Formula & Case & Theory & Remark & Elastic stiffness coefficient c44 (Voigt notation) [GPa] & Elastic stiffness coefficient c55 (Voigt notation) [GPa] & Elastic stiffness coefficient c66 (Voigt notation) [GPa] \\
\hline
HfO2:(Gd,Nb) in the polar Pca2₁ phase, on 6.25% and 6.25% of cation sites respectively & no applied stress, random alloy modelled by one Hf28Gd2Nb2O64 SQS, single-domain, axis convention: 1 the longest axis, 3 parallel to P on the fluorite-referenced branch & r2SCAN+rVV10 & not checked against measurements & 94 & 93 & 134 \\
polar orthorhombic HfO2 (space group 29) with cation-site Gd at 6.25% and compensating O vacancies on 1.56% of the O sublattice & ε_biax = +2%, (001) film, one Hf30Gd2O63 SQS, monodomain, axes: 1 long, 3 along P (P = 0 in fluorite) & DFT-LDA & not checked against measurements & 86 & 74 & 108 \\
polar orthorhombic ZrO2 (space group 29) with cation-site Zn at 6.25% and compensating O vacancies on 3.12% of the O sublattice & no applied stress, random alloy modelled by one Zr30Zn2O62 SQS, single-domain, axis convention: 1 the longest axis, 3 parallel to P on the fluorite-referenced branch & r2SCAN meta-GGA & not checked against measurements & 66 & 63 & 84 \\
polar orthorhombic ZrO2 (space group 29) with cation-site Gd at 6.25% and compensating O vacancies on 1.56% of the O sublattice & ε_biax = +1%, (111) film, one Zr30Gd2O63 SQS, monodomain, axes: 1 long, 3 along P (P = 0 in fluorite) & DFT-LDA & not checked against measurements & 70 & 67 & 104 \\
polar orthorhombic (Pca21) ZrO2 with Y on 6.25% of the cation sites and compensating vacancies on 1.56% of the O sites & (111) film at +2% biaxial strain, one quasi-random Zr30Y2O63 cell, single domain, axis 1 the long one and 3 along the polarization as counted from fluorite & DFT (PBEsol) & not checked against measurements & 69 & 49 & 84 \\
ZrO2 in the polar orthorhombic phase (space group Pca2_1, No. 29) with uncompensated V_O on 3.12% of O sites & fully relaxed Zr32O62 supercell, single-domain, x_1 along the long axis and x_3 along P, with P referenced to fluorite & DFT (PBEsol) & not checked against measurements & 81 & 86 & 121 \\
polar orthorhombic (Pca21) ZrO2 with Gd on 12.5% of the cation sites and Nb on 12.5% of the cation sites & stress-free, one quasi-random Zr24Gd4Nb4O64 cell, single domain, axis 1 the long one and 3 along the polarization as counted from fluorite & r2SCAN meta-GGA & not checked against measurements & 75 & 61 & 102 \\
polar Pca2₁ phase of Hf0.25Zr0.75O2 with 3.12 cat.% Ge & no applied stress, random alloy modelled by one Zr24Hf7GeO64 SQS, single-domain, axis convention: 1 the longest axis, 3 parallel to P on the fluorite-referenced branch & HSE06 hybrid DFT & not checked against measurements & 86 & 72 & 112 \\